DFT results

ZnSnO3 glass, reaction Sn-O + NH3 → Sn-NH2 + H-O of one molecule with one Sn-O bond, at one 1.96 Å bond picked for a low transition state, with the attacked Sn bonded to 5 O, and the leaving O to 1 Sn and 2 Zn at angles of 110° and 112° to the bond, with the molecule beside it, before it reacts; r²SCAN+rVV10 (remark: a learned potential made the glass; other bonds change too); interatomic distance from the attacked Sn center to the leaving-group O 2.05 Å; Sn–N_mol distance at the attacked Sn 2.15 Å; distance between the attacking molecule's nitrogen and the transferring hydrogen 1.02 Å; distance between the leaving O and the transferred H 2.05 Å